When BaTiGeO5 (C2/c) is calculated with r2SCAN, the dE_g/dP is 32.9 meV/GPa, the computed band gap volume deformation potential is -4.12 eV and the hydrostatic bulk modulus is 125 GPa.
We ran r2SCAN on trigonal intermetallic Ba2Au6Ga (P-3m1, #164) and found that its zz component of the Ba electric-field-gradient tensor in its principal axis system is -3.00 ×10²¹ V/m², its ηQ(Ba) is 0.00, its magnitude of the Ba quadrupole coupling constant is 17.1 MHz, its highest Ba NQR frequency is 8.55 MHz, its zz component of the Ga electric-field-gradient tensor in its principal axis system is -0.65 ×10²¹ V/m² and its ηQ(Ga) is 0.00.
When hexagonal erbium nickel phosphide Er2Ni12P7 (P-6, #174) is calculated with r2SCAN, the shear modulus is 78.7 GPa, the elastic modulus is 207 GPa, the Poisson's ratio ν is 0.32, the crystallographic density Dx is 8.22 g/cm3, the hydrostatic bulk modulus is 189 GPa and the Ranganathan–Ostoja-Starzewski anisotropy index is 0.02.
We ran r2SCAN on monoclinic strontium bismuth rhodium oxide Sr2BiRhO6 (C2/m, #12) and found that its compression modulus is 139 GPa.
When tetragonal intermetallic Y4RhZn3 (P4/mmm, #123) is calculated with r2SCAN, the DOS at EF is 0.70 per eV per atom.
We ran r2SCAN on monoclinic intermetallic La8RuZn2 (C2/m, #12) and found that its compression modulus is 30 GPa.
We ran r2SCAN on orthorhombic magnesium gallium chromium nitride Mg2GaCrN4 (Pmn21, #31) and found that its electron mass parallel to the a-axis is 2.2 mₑ, its electron m* (∥ c) is 2.3 mₑ and its me* along b is 8.5 mₑ.
We ran r2SCAN on tetragonal intermetallic CoPt4 (I4/m, #87) and found that its volume per atom is 14.7 Å³ per atom.
When orthorhombic intermetallic CaLa2Bi3 (Immm, #71) is calculated with r²SCAN+rVV10, the density of states at the Fermi energy including spin-orbit interaction is 0.44 per eV per atom.
We ran r2SCAN on orthorhombic La4GeN2 (Cmcm, #63) and found that its average Bader volume per La atom is 23.7 Å3, its average Bader volume per Ge atom is 33.7 Å3 and its average Bader volume per N atom is 17.0 Å3.
When orthorhombic cerium iridium germanide Ce2Ir3Ge5 (Ibam, #72) is calculated with r2SCAN, the cerium 5d occupation number per atom is 2.3, the centroid of the occupied Ce 5d PDOS (EF = 0) is -2.95 eV, the cerium 4f occupation number per atom is 1.1, the centroid of the occupied Ce 4f PDOS (EF = 0) is -0.42 eV, the iridium 5d occupation number per atom is 8.0 and the centroid of the occupied Ir 5d PDOS (EF = 0) is -3.20 eV.
When tetragonal intermetallic IrPt3 (P4/nmm, #129) is calculated with r2SCAN, the ε2^inter(3 eV) is 13 and the ε2^inter(5 eV) is 4.7.
We ran r²SCAN+U+rVV10 on hexagonal cesium nickel chloride (P63/mmc, #194) and found that its cesium 5p occupation number per atom is 6.0, its barycentre of the filled part of the Cs 5p band referenced to the valence band edge Ev is -6.07 eV, its nickel 3d occupation number per atom is 8.3, its barycentre of the filled part of the Ni 3d band referenced to the valence band edge Ev is -2.89 eV, its chlorine 3p occupation number per atom is 5.6 and its barycentre of the filled part of the Cl 3p band referenced to the valence band edge Ev is -1.60 eV.
We ran r2SCAN on orthorhombic rubidium zirconium hydride Rb2ZrH6 (Ama2, #40) and found that its rubidium 4p occupation number per atom is 6.0, its barycentre of the filled part of the Rb 4p band referenced to the valence band edge Ev is -10.13 eV, its zirconium 4d occupation number per atom is 2.9, its barycentre of the filled part of the Zr 4d band referenced to the valence band edge Ev is -1.04 eV, its hydrogen 1s occupation number per atom is 1.3 and its barycentre of the filled part of the H 1s band referenced to the valence band edge Ev is -1.39 eV.
When Ba2Au4InSn3 (P-4m2) is calculated with r2SCAN, the magnitude of the In quadrupole coupling constant is 115 MHz and the highest In NQR frequency is 19.2 MHz.
When tetragonal sodium calcium neptunium fluoride Na2CaNpF8 (I-4m2, #119) is calculated with r²SCAN+U, the magnetization M is 0.25 μB per atom.